Calculated properties

DFT-PBEsol run on PInO3 (space group Cmc2_1) finished: theoretical Eg = 2.68 eV
DFT (r2SCAN) run on VTa2ZrSi2 (space group Cm) finished: volume = 16.1 Å³/atom
DFT (r2SCAN) run on ZnCaGe (space group P4/nmm) finished: E_f = -0.57 eV atom⁻¹
DFT (r2SCAN) run on Al2Cu3Ag2 (space group C2/m), -3% [001] uniaxial strain finished: volume = 13.9 Å³/atom
DFT (r2SCAN) run on BiInTe2 (space group R-3m) finished: lowest optical-branch frequency at the BZ center (negative for an imaginary mode) = 37.00 cm⁻¹
PET-MAD-S 1.6 (machine-learned potential) run on Cu4Si (space group Im-3m) finished: volume = 14.8 Å³/atom
hybrid DFT (HSE06) run on BSiPN4 (space group R3), (10-10) in-plane biaxial strain of +4.5% finished: theoretical Eg = 5.19 eV
HSE06+BSE run on SiS2 (silicon disulfide) (space group Pna2_1) finished: binding energy of the lowest Q = 0 exciton = 0.539 eV, real part of the complex refractive index at 589 nm with excitonic effects = 2.479